Computed values

Task: estimate the PET-OMat-S (machine-learned potential) result for Au2 Ge1 In1 La2 [#156] (uniaxial strain ∥ [1-100]: +1%).
Answer: strain energy per atom 0.305 meV/atom and σ_uniaxial (tensile > 0) 0.415 GPa

Task: estimate the r2SCAN result for Cu12Sn3Sb [Pmm2] (-0.75% biaxial strain in the (001) plane) (remark: doubtful).
Answer: strain energy per atom 0.806 meV/atom

Q: What does rigid-ion Morse (force field) give for Mg1 O3 Zn2 [#36] (uniaxial strain ∥ [010]: -0.8%)?
A: The strain energy per atom is 0.221 meV/atom and the σ_uniaxial (tensile > 0) is -0.752 GPa.

Q: What does r2SCAN give for Cd3 S2 Te1 [#36] (uniaxial strain ∥ [100]: +2.4%)?
A: The strain energy per atom is 2.056 meV/atom and the σ_uniaxial (tensile > 0) is 1.039 GPa.

Task: estimate the PBE+D3 result for C5 Pb1 Si4 [#160] (uniaxial strain ∥ [0001]: +1%).
Answer: strain energy per atom 1.568 meV/atom and σ_uniaxial (tensile > 0) 4.179 GPa

Q: What does GFN1-xTB (tight binding) give for Pb5 S1 Se1 Te3 [#107] (uniaxial strain ∥ [001]: -0.8%)?
A: The strain energy per atom is 0.949 meV/atom and the σ_uniaxial (tensile > 0) is -1.676 GPa.

Q: What does CHGNet 0.3.0 (machine-learned potential) give for a two-dimensional structure of Ge1 Sb2 Se2 Te2 (isotropic in-plane strain of +1.2%)?
A: The strain energy per atom is 0.721 meV/atom and the mean in-plane stress (σxx + σyy)/2 (negative in compression) is 0.528 N/m.

Q: What does r2SCAN give for BaLiTeF [P4/nmm] (-1.6% biaxial strain in the (110) plane)?
A: The strain energy per atom is 2.908 meV/atom and the mean biaxial stress (tension positive) is -1.115 GPa.

Q: What does MACE-MPA-0 (machine-learned potential) give for Al2 C3 Ta5 [#166] (under biaxial strain of +1% in the (0001) plane)?
A: The strain energy per atom is 3.795 meV/atom and the mean biaxial stress (tension positive) is 4.393 GPa.

Q: What does PET-MAD-S 1.6 (machine-learned potential) give for Cd1 Te2 Zn1 [#156] (under biaxial strain of -1% in the (0001) plane)?
A: The strain energy per atom is 1.520 meV/atom and the mean biaxial stress (tension positive) is -0.787 GPa.

Task: estimate the PET-MAD-S 1.6 (machine-learned potential) result for CuGaW2O8 [P2] (+1.5% shear strain between [001] and [010]).
Answer: strain energy per atom 0.411 meV/atom and shear stress component 0.879 GPa

Q: What does PET-OMat-S (machine-learned potential) give for Ge1 Mo1 Si3 W1 [#8] (uniaxial strain ∥ [100]: +3%)?
A: The strain energy per atom is 13.63 meV/atom and the σ_uniaxial (tensile > 0) is 10.11 GPa.